Simulation summary

At the DFT (r2SCAN) level, the $\mathrm{La_{Zr}}$–$\mathrm{C_{O}}$ center in monoclinic ZrO$_2$ (space group P2$_1$/c) (remark: the host may rearrange around C_O–La_Zr(+5); C_O–La_Zr(+5) may not be converged) shows a transition level above valence band (+5/+3) of 1.78 eV.
At the hybrid DFT (HSE06) level, Al on Zn's site in CdZn3Se4 (space group P-43m) shows a transition level above valence band (+1/0) of 2.08 eV and a transition level below conduction band (+1/0) of 0.02 eV.
According to r2SCAN+rVV10 with HSE06 band edges, K on Ba's site in BaB2Se4 (space group Cc) (remark: further charges may be stable) has a zero phonon line (electron capture at charge 0) of 2.36 eV, a relaxation energy (electron capture at charge 0) of 0.58 eV, a mean phonon energy (electron capture at charge 0) of 36 meV, a lower bound on the Huang Rhys factor (electron capture at charge 0) of 16.2, a classical barrier to nonradiative capture (electron capture at charge 0) of 1.38 eV and an emission peak if radiative (electron capture at charge 0) of 1.78 eV.
At the r2SCAN+rVV10 with HSE06 band edges level, a $\mathrm{O_{P}}$ center in WZ InP shows a unpaired electrons (charge +1) of 0.00, a unpaired electrons (charge 0) of 1 and a unpaired electrons (charge -1) of 0.00.
At the DFT (r2SCAN) level, a (210)-oriented cubic TiLaO$_3$ surface (a half-occupied layer of TiO$_2$ termination above LaO) shows a surface energy of 1.44 J/m2.
At the r2SCAN+U level, a (111)-oriented VMgO$_3$ surface (space group Cmcm) (O termination above O and MgV) shows a filled surface states above valence top of 0.16 eV, an empty surface states below conduction bottom of 0.41 eV and a tensile surface stress averaged over directions of 1.2 N/m.
According to r2SCAN with HSE06 band edges, a $\mathrm{Ce_{Li}}$ center in Li$_3$BS$_3$ (space group Pnma) (site 8d at 0.17 0.51 0.6, in the growth that favours it most) has a formation energy with Fermi level at valence band top (charge +3) of -1.34 eV, a formation energy with Fermi level at valence band top (charge +2) of -1.49 eV, a formation energy with Fermi level at valence band top (charge +1) of 0.80 eV, a formation energy with Fermi level at valence band top (charge 0) of 3.74 eV, a formation energy with Fermi level at valence band top (charge -1) of 7.47 eV and a formation energy with Fermi level at valence band top (charge -2) of 11.78 eV.
According to r2SCAN+rVV10 with HSE06 band edges, a $\mathrm{H_{i}}$ center in vacancy-ordered double perovskite Cs$_2$TeI$_6$ (remark: further charges may be stable) has a unpaired electrons (charge +1) of 0.00 and a unpaired electrons (charge 0) of 1.